DFT results

formula, space group, case, theory, remark, result
ZrVO4, P2/c, "neutral Zr vacancy, 24-atom cell", SOGGA11, -, net spin moment of the cell 0.000 μB; largest spin moment on one atom 0.000 μB
VSe₂, -, "I_Se in a sheet, I doping level: 12.5%", r²SCAN, doubtful, net spin moment of the cell 4.99 μB; largest spin moment on one atom 1.423 μB
stannite Cu₂ZnGeS₄, "I-42m, no. 121", "Cl_S, Cl doping level: 5%", r²SCAN, -, net spin moment of the cell 1 μB; largest spin moment on one atom 0.196 μB
full-Heusler Ba₂AuSb, -, "V_Sb×, 32-atom simulation cell", HSE, doubtful, net spin moment of the cell 1 μB
HgZnSn₂Sb₄, "I-4, no. 82", "Fe_Sn (site 2 of 2), 1/8 substitution", r²SCAN, -, net spin moment of the cell 4 μB; largest spin moment on one atom 3.421 μB
Sr₂FeNbO₆, "P2₁/c, no. 14", "V_Sr×, 40-atom simulation cell", GGA-PBEsol, "not the ground state; doubtful: the moment doesn't fit the electron count, so bands are partly filled on this k-mesh", net spin moment of the cell 13.26 μB; largest spin moment on one atom 2.784 μB
ordered FrCl₀.₂₅Br₀.₇₅, "Pm-3m, no. 221", "V_Br×, 32-atom simulation cell", GGA-PBEsol, "doubtful: the moment doesn't fit the electron count, so bands are partly filled on this k-mesh", net spin moment of the cell 0.750 μB; largest spin moment on one atom 0.018 μB
YbMnSb₂, "P4/nmm, no. 129", "V_Mn×, 32-atom simulation cell", r²SCAN, "doubtful: the moment doesn't fit the electron count, so bands are partly filled on this k-mesh", net spin moment of the cell 2.762 μB; largest spin moment on one atom 4.072 μB
Co₃Ni₅, "Pmm2, no. 25", "V_Co× (site 1 of 3), 32-atom simulation cell", r2SCAN+rVV10, doubtful, net spin moment of the cell 35.35 μB
vacancy-ordered double perovskite Rb₂TiBr₆, -, "V_Rb×, 36-atom simulation cell", r2SCAN+D3(BJ)-ATM, doubtful, net spin moment of the cell 1 μB
SnB₂TiO₆, "R-3, no. 148", "vanadium atom occupying a Ti lattice site, 1/4 substitution", GGA-PBEsol, -, net spin moment of the cell 1 μB; largest spin moment on one atom 0.858 μB
Sc2MnS4, Fd-3m, "neutral Li interstitial, 28-atom cell", GGA-PBEsol, not the ground state, net spin moment of the cell 19.09 μB; largest spin moment on one atom 4.051 μB
alpha-NiMoO₄, -, "Mg_Mo (site 1 of 2), 1/4 substitution", GGA-PBEsol, -, net spin moment of the cell 6 μB; largest spin moment on one atom 1.486 μB
Ba₂BiTaO₆, "C2/m, no. 12", "Ru_Bi, 1/4 substitution", TASK, -, net spin moment of the cell 0.996 μB; largest spin moment on one atom 0.807 μB
Fr2NaRhF6, Fm-3m, "Pb substituting for Na, 1 in 4", LDA, -, net spin moment of the cell 0.998 μB; largest spin moment on one atom 0.241 μB
ZnAl₂O₄ spinel, -, "Re_Zn, 1/8 substitution", PBEsol+SOC, "doubtful: the moment doesn't fit the electron count, so bands are partly filled on this k-mesh", "net spin moment of the cell 4.655 μB; largest spin moment on one atom 3.439 μB; largest orbital moment on one atom, in size 0.152 μB"
AsOF, "P2₁/c, no. 14", "Ge_As, 1/8 substitution", rVV10, -, net spin moment of the cell 1 μB; largest spin moment on one atom 0.167 μB
wurtzite MgTe, "P6₃mc, no. 186", "Hf_Mg, 1/18 substitution", rMS-RPBEl, -, net spin moment of the cell 1.998 μB; largest spin moment on one atom 1.143 μB
Ga3Al3N2P4, Pm, "neutral Al vacancy (site 1 of 3), 24-atom cell", WC, "doubtful: the moment doesn't fit the electron count, so bands are partly filled on this k-mesh", net spin moment of the cell 1.541 μB; largest spin moment on one atom 0.147 μB
CsNiC₂N₂Cl, "I4/mmm, no. 139", "V_Cs×, 28-atom simulation cell", r²SCAN, -, net spin moment of the cell 3 μB; largest spin moment on one atom 1.554 μB
Mg6CdZnS8, P4/mmm, "As substituting for S (next to 6 Mg), 1 in 16", r²SCAN, doubtful, net spin moment of the cell 0.333 μB; largest spin moment on one atom 0.141 μB
CsK₃Au₂Sb₂, "Pm, no. 6", "V_Cs×, 32-atom simulation cell", GGA-PBEsol, "doubtful: the moment doesn't fit the electron count, so bands are partly filled on this k-mesh", net spin moment of the cell 0.791 μB; largest spin moment on one atom 0.059 μB
LiTaCoAl, "F-43m, no. 216", "V_Ta×, 32-atom simulation cell", r²SCAN, "doubtful: the moment doesn't fit the electron count, so bands are partly filled on this k-mesh", net spin moment of the cell 1.59 μB; largest spin moment on one atom 0.241 μB
Cd₃ZnSn₂O₈, "Imm2, no. 44", "Al_Sn, 1/4 substitution", r2SCAN+D3(BJ), doubtful, net spin moment of the cell 1 μB